DFT results

[PBEsol ΔSCF on r2SCAN+rVV10 geometries] bare Mo(110) slab, surface Mo atom (bonded to 10 Mo, and to 2 C and Ru of the adsorbate; level with the adsorbate-free surface's top heavy atom) beside reacted tricarbonyl(2,3-dimethylbutadiene)ruthenium (split into C8H10O2Ru (on Mo) and CO (on Mo)), surface coverage 0.89 nm⁻² (remark: its lab check passed, but had no case like this; other products may be lower): Mo 3d5/2 XPS peak position on a Fermi-referenced binding-energy scale calibrated with one measured line = 227.77 eV, XPS chemical shift of Mo 3d5/2 from the substrate component = -0.13 eV